Simulation summary

According to r²SCAN, volume diffusion of gold in iridium (remark: this method missed its lab check) has an E_m(Au_Ir–V_Ir) of 2.63 eV.